DFT results

RPBE predicts that atomic N adsorbed on bare θ-TaN(0001), ending in Ta (at an adsorbate coverage of 1.12 per square nanometre) (remark: the surface is metastable, as it has a lower form) has a d_min(N_ads-Ta_surf) of 2.04 angstrom.